* amorphous Ni₆₀Nb₄₀ with one Ni atom replaced by Ge, mean over sites: PBEsol on r2SCAN geometries (remark: not checked against measurements; a learned potential made the glass; only 2 sites gave a value; sites were chosen for an easy hop of the host's atom) dopant–vacancy pair binding energy, adjacent Ni vacancy, positive if attractive 0.22 eV, barrier to jump into a neighbouring Ni vacancy 0.16 eV
* amorphous Ni₅₅W₄₅ with one Ni atom replaced by Hf, mean over sites: DFT (r2SCAN) (remark: not checked against measurements; a learned potential made the glass; some hops differ from the host atom's; only 2 sites gave a value; sites were chosen for an easy hop of the host's atom) dopant–vacancy pair binding energy, adjacent Ni vacancy, positive if attractive 0.24 eV
* amorphous Ni₅₀Zr₅₀ with one Ni atom replaced by Re, mean over sites: DFT (r2SCAN) (remark: not checked against measurements; a learned potential made the glass; only 1 site gave a value; sites were chosen for an easy hop of the host's atom) dopant–vacancy pair binding energy, adjacent Ni vacancy, positive if attractive -0.13 eV, barrier to jump into a neighbouring Ni vacancy 0.75 eV
* amorphous Ni₆₀Nb₄₀ with one Ni atom replaced by P, mean over sites: PBEsol on r2SCAN geometries (remark: not checked against measurements; a learned potential made the glass; some hops differ from the host atom's; only 2 sites gave a value; sites were chosen for an easy hop of the host's atom) dopant–vacancy pair binding energy, adjacent Ni vacancy, positive if attractive 0.18 eV
* amorphous Ni₆₀Nb₄₀ with one Ni atom replaced by Sn, mean over sites: DFT (r2SCAN) (remark: not checked against measurements; a learned potential made the glass; only 1 site gave a value; sites were chosen for an easy hop of the host's atom) dopant–vacancy pair binding energy, adjacent Ni vacancy, positive if attractive 0.29 eV, barrier to jump into a neighbouring Ni vacancy 0.19 eV